DFT results

Calculations on cubic calcium metastannate with PBE yield a mean high-frequency relative permittivity of 4.244, a static refractive index n(0) averaged over directions of 2.060 and a refractive index difference ne − no of 0.000.